r²SCAN+rVV10 predicts that K$_{2}$HgSiTe$_{4}$ [I$\bar{4}$2m, No. 121] has an E_above_hull of 0.0 meV per atom, a cohesive energy per atom of 2.83 eV per atom, a calculated density of 5.22 g/cm3 and a spin-orbit-corrected formation energy per atom of -0.650 eV per atom.